DFT results

[r²SCAN] Nb3Tc2 (space group I4/mmm): formation energy = -0.36 eV atom⁻¹
[r2SCAN+rVV10] Zr4O (space group R-3): formation energy = -1.25 eV atom⁻¹